DFT results

## InGaZnO4 in P2/m, Hf on In's site next to interstitial O, with its cations ordered, in its lowest form at each charge
DD-r2SCAN results
remark: the supercell may bias an open shell's anisotropy; not checked against measurements
dΔE_f/dε for (001) in-plane biaxial strain (positive in tension), q = +2, εF = 0 at the VBM: 126 meV/%
dE_f/dε (uniaxial stress ∥ [100], tensile ε > 0, q = +2, EF = E_VBM): -18 meV/%